Simulation summary

Formula; Symmetry; System; Theory; Result; lab value
MnCoF4; Cmm2, orthorhombic; uniaxial ε_[010] = +1.6%, ε⊥ = 0; DFT-PBE; magnetization M 0.0 μB/atom; -
CrPbO4; Cmmm, orthorhombic; (001) biaxial strain, ε = -1%; DFT-PBEsol; "longest Pb–X distance (X = first-shell neighbor) 2.183 Å; relative change in the (001) interplanar spacing 0.798 %"; -
ZnAl; Cmmm, orthorhombic; -; optB86b-vdW; calculated band gap Eg 0.0 eV; -
TiHfSi; P63/mmc, hexagonal; -; DFT-PBE; atomic volume 17 Å3/atom; -
Cd4ZnSe2Te3; Imm2, orthorhombic; -; PET-OMAD-S (machine-learned potential); min. optical phonon freq. at Γ (imag. as negative) 30.20 1/cm; -
Ge3Sn3N8; R-3m, rhombohedral; (11-20) biaxial strain, ε = -2%; DFT-PBEsol; relative change in the (11-20) interplanar spacing 1.150 %; -
Ba2ZrSnO6; Fm-3m, cubic; -; DFT-PBEsol; "calculated density 6.753 g/cm^3; mean distance to the closest neighbouring atom 2.242 Å; lattice constant a 8.296 Å; average Sn-site bond length (6 nearest neighbors) 2.068 Å"; -
SnGe2; C2/m, monoclinic; +3% (001) biaxial strain, out-of-plane dimension fixed; DFT-PBEsol; calculated band gap Eg 0.0 eV; -
WMoS4; -; 2D sheet; DFT-PBEsol; ionization potential 5.7 eV; -
Nb2C; P-3m1, trigonal; -; DFT-PBEsol; atomic volume 14 Å3/atom; -
corundum-type Cr2O3; -; at a pressure of 10 GPa; mBJ; calculated band gap Eg 3.4 eV; Cr2O3 (eskolaite, R-3c) at ambient pressure: band gap = 3.5 eV
Zr2SiGeO8; I-4, tetragonal; -; DFT-r2SCAN; calculated band gap Eg 4.7 eV; -